Simulation summary

When a neutral Ru vacancy (VRu) in BaRuIn₃ in Pm3̄m (40-atom supercell) is calculated with PBEsol, the DOS near E_F (about ±0.4 eV) is 0.518 states/eV per atom.

When a neutral Ag vacancy (VAg) in Pd₅Ag₄ in I4/mmm (27-atom supercell) is calculated with r2SCAN+rVV10, the DOS near E_F (about ±0.4 eV) is 0.657 states/eV per atom.

We ran PBEsol on a neutral Rh vacancy (VRh) in RhNiCu₂Al₄ in Amm2 (32-atom supercell) and found that its DOS near E_F (about ±0.4 eV) is 0.295 states/eV per atom.

When Sr2Ag4BiSb3 in C222 is calculated with HSEsol, the DOS near E_F (about ±0.4 eV) is 0.206 states/eV per atom.

We ran PBEsol on an Au-on-Ag substitution (AuAg) (next to 8 Ag and 4 Al) in Ag₃Al in C2/c (sublattice concentration 1/24) and found that its DOS near E_F (about ±0.4 eV) is 0.282 states/eV per atom.

We ran optB88-vdW on a Hf-on-Nb substitution (HfNb) (14-fold site) in Nb₄W₂Mo₃ in P3̄m1 (sublattice concentration 1/16) (remark: doubtful: the average over energy may be far from the value at the Fermi level itself, and can even change the other way) and found that its DOS near E_F (about ±0.4 eV) is 0.613 states/eV per atom.

We ran r2SCAN+rVV10 on a neutral Y vacancy (VY) in Y₄FeGa₁₂ in Im3̄m (34-atom supercell) (remark: doubtful) and found that its DOS near E_F (about ±0.4 eV) is 0.347 states/eV per atom and its total spin moment per cell is 4.209 μ_B.

We ran r2SCAN on a neutral Hf vacancy (VHf) (site 2 of 2) in Hf₄ZnInC₂ in P6̄m2 (32-atom supercell) and found that its DOS near E_F (about ±0.4 eV) is 0.421 states/eV per atom.

We ran HSE06 on a neutral Au-on-La antisite (next to 2 Au and 4 Pt) in La4Pt3Au in Pm-3m (32-atom cell) and found that its DOS near E_F (about ±0.4 eV) is 0.494 states/eV per atom.

We ran r2SCAN on a neutral vanadium vacancy (Vac(V)) (site 1 of 5) in V₁₁Mo in Immm (24-atom supercell) and found that its DOS near E_F (about ±0.4 eV) is 1.412 states/eV per atom.

When RbAgF₃ in I4/mcm is calculated with LDA, the DOS near E_F (about ±0.4 eV) is 0.261 states/eV per atom.

When a neutral N interstitial (Nᵢ) in cubic Laves phase LaAl₂ (24-atom supercell) is calculated with PBEsol, the DOS near E_F (about ±0.4 eV) is 0.581 states/eV per atom.

When neutral antisite Mg on the Y sublattice (MgY) in MgLa₂Y in C2/m (32-atom supercell) is calculated with LDA, the DOS near E_F (about ±0.4 eV) is 1.196 states/eV per atom.

When a N-on-B substitution (NB) (9-fold site) in ZrNbB₂ in C2 (sublattice concentration 1/14) is calculated with MS-PBEl, the DOS near E_F (about ±0.4 eV) is 0.326 states/eV per atom.

We ran PBEsol on La₆PS₅ in C2/m and found that its DOS near E_F (about ±0.4 eV) is 0.497 states/eV per atom, its arithmetic mean of the Voigt and Reuss shear moduli is 45.01 GPa, its E_VRH is 115.3 GPa, its ν (Hill average) is 0.280, its longitudinal wave velocity of the polycrystalline aggregate is 5.084 km/s and its S-wave velocity of the polycrystalline material is 2.808 km/s.

When a neutral Mg vacancy (VMg) in MgRuAs in P4/nmm (24-atom supercell) is calculated with PBEsol, the DOS near E_F (about ±0.4 eV) is 0.426 states/eV per atom.